tetragonal VMnAl2 [#123], (001) plane strained biaxially by -3% by PBEsol => electronic density of states near the Fermi level (within about 0.2 eV) 0.714 states/eV per atom, average vF 3.210 10⁵ m/s, electron spin polarization in an energy window around EF -1.60 %, largest local magnetic moment (spin contribution) 2.365 Bohr magnetons, magneto-crystalline anisotropy energy per atom (positive values indicate an easy axis) 0.060 meV/atom, magnetocrystalline anisotropy energy density (positive for an easy axis) 0.734 MJ/m³
L12 TiPd3 [#221], under biaxial strain of -3% in the (111) plane, other dimensions fixed by optPBE-vdW => electronic density of states near the Fermi level (within about 0.2 eV) 0.582 states/eV per atom, average vF 2.139 10⁵ m/s, strain energy per atom 40.92 meV/atom, direction-averaged in-plane stress σip (positive for tension) -15.49 GPa
SrCaRu2O6 [P4/mmm], on the lattice of SrCaSn2O6 by mTASK => electronic density of states near the Fermi level (within about 0.2 eV) 0.239 states/eV per atom, electron spin polarization in an energy window around EF -37.86 %, largest local magnetic moment (spin contribution) 2.037 Bohr magnetons
trigonal TaNb2CN2 [#164] by PBEsol => electronic density of states near the Fermi level (within about 0.2 eV) 0.421 states/eV per atom
orthorhombic Ti2Pd3 [#63] by HSE06 => electronic density of states near the Fermi level (within about 0.2 eV) 0.481 states/eV per atom
tetragonal PtAlIn [#129] by HSE12+SOC => electronic density of states near the Fermi level (within about 0.2 eV) 0.329 states/eV per atom
VMnIrRh [Pmmm], +4.5% biaxial strain in the (001) plane by optB88-vdW (remark: doubtful) => electronic density of states near the Fermi level (within about 0.2 eV) 0.956 states/eV per atom, average vF 3.842 10⁵ m/s, electron spin polarization in an energy window around EF -21.67 %, largest local magnetic moment (spin contribution) 2.347 Bohr magnetons
rhombohedral Cu5Sn [#155], +0.75% shear, axes [1-100] and [0001] by PBEsol => electronic density of states near the Fermi level (within about 0.2 eV) 0.279 states/eV per atom, strain energy per atom 0.121 meV/atom, stress in shear 0.384 GPa
hexagonal Ti4AlC2S [#187] by WC => electronic density of states near the Fermi level (within about 0.2 eV) 0.294 states/eV per atom
AuMg5Ga4 [R-3m] by r2SCAN => electronic density of states near the Fermi level (within about 0.2 eV) 0.369 states/eV per atom
cubic NbCu2 [#227] by rSCAN => electronic density of states near the Fermi level (within about 0.2 eV) 0.771 states/eV per atom, electron spin polarization in an energy window around EF -14.80 %, largest local magnetic moment (spin contribution) 0.972 Bohr magnetons
cubic Ni3Ge [#225] by PBEsol+SOC => electronic density of states near the Fermi level (within about 0.2 eV) 0.690 states/eV per atom
cubic Ti3Si [#225] by optB86b-vdW => electronic density of states near the Fermi level (within about 0.2 eV) 1.077 states/eV per atom, average vF 2.048 10⁵ m/s, electron spin polarization in an energy window around EF -32.10 %, VRH shear modulus G 36.60 GPa, isotropic Young's modulus in the Voigt–Reuss–Hill (VRH) scheme 100.8 GPa, elastic stiffness c11 154.4 GPa
cubic Au2CoSn [#216] by HSE06 => electronic density of states near the Fermi level (within about 0.2 eV) 0.187 states/eV per atom, electron spin polarization in an energy window around EF -3.12 %, largest local magnetic moment (spin contribution) 2.026 Bohr magnetons
orthorhombic Ti7In [#65], 3 GPa by PBEsol => electronic density of states near the Fermi level (within about 0.2 eV) 1.310 states/eV per atom
rhombohedral Nb2NiAl3 [#166] by WC => electronic density of states near the Fermi level (within about 0.2 eV) 0.612 states/eV per atom
tetragonal W5RuNi2 [#115] by PBEsol => electronic density of states near the Fermi level (within about 0.2 eV) 0.812 states/eV per atom
1T-WSe2 by HSE06+D3(BJ) => electronic density of states near the Fermi level (within about 0.2 eV) 0.298 states/eV per atom, average vF 5.636 10⁵ m/s
LiRhCo2C [P4/mmm] by mBEEF => electronic density of states near the Fermi level (within about 0.2 eV) 0.902 states/eV per atom, electron spin polarization in an energy window around EF -66.02 %, largest local magnetic moment (spin contribution) 1.229 Bohr magnetons
inverse Heusler Mn2CoSi by OFR2 (remark: doubtful) => electronic density of states near the Fermi level (within about 0.2 eV) 0.665 states/eV per atom, average vF 1.609 10⁵ m/s, electron spin polarization in an energy window around EF 99.98 %, largest local magnetic moment (spin contribution) 2.655 Bohr magnetons
tetragonal CdIn8 [#139] by r2SCAN (remark: doubtful) => electronic density of states near the Fermi level (within about 0.2 eV) 0.392 states/eV per atom
orthorhombic Ni2Se [#63], +2% strain along [001], no Poisson relaxation by HSE06 => electronic density of states near the Fermi level (within about 0.2 eV) 0.503 states/eV per atom
tetragonal LaPt2Pb2 [#129] by r2SCAN => electronic density of states near the Fermi level (within about 0.2 eV) 0.560 states/eV per atom
trigonal LaIrCoO6 [#149], 2 GPa by r2SCAN => electronic density of states near the Fermi level (within about 0.2 eV) 0.155 states/eV per atom, electron spin polarization in an energy window around EF -8.67 %, largest local magnetic moment (spin contribution) 1.358 Bohr magnetons
Nb2Ru3Co [R-3m], on the lattice of Nb2Fe3Co by PBEsol => electronic density of states near the Fermi level (within about 0.2 eV) 0.995 states/eV per atom
triclinic BaAg2VTeS2Se [#1] by PBEsol => electronic density of states near the Fermi level (within about 0.2 eV) 0.429 states/eV per atom, electron spin polarization in an energy window around EF 99.94 %, largest local magnetic moment (spin contribution) 1.015 Bohr magnetons
orthorhombic CoTe5 [#65] by r2SCAN (remark: doubtful) => electronic density of states near the Fermi level (within about 0.2 eV) 0.361 states/eV per atom
TiCo4Ni [F-43m] by r2SCAN (remark: doubtful) => electronic density of states near the Fermi level (within about 0.2 eV) 1.117 states/eV per atom, electron spin polarization in an energy window around EF -63.24 %, VRH shear modulus G 77.20 GPa, isotropic Young's modulus in the Voigt–Reuss–Hill (VRH) scheme 204.3 GPa, elastic stiffness c11 278.7 GPa, elastic stiffness c12 149.7 GPa
orthorhombic Cd3SnS2Se2 [#25] by r2SCAN => electronic density of states near the Fermi level (within about 0.2 eV) 0.110 states/eV per atom
fluorite-type PtSn2, (111) plane strained biaxially by -1.5% by HISS+SOC => electronic density of states near the Fermi level (within about 0.2 eV) 0.268 states/eV per atom, average vF 9.242 10⁵ m/s, strain energy per atom 5.421 meV/atom, direction-averaged in-plane stress σip (positive for tension) -2.453 GPa
orthorhombic LaPtGe2 [#63] by WC => electronic density of states near the Fermi level (within about 0.2 eV) 0.362 states/eV per atom
orthorhombic TaTiNb5Pd [#71] by MS-B86bl => electronic density of states near the Fermi level (within about 0.2 eV) 1.291 states/eV per atom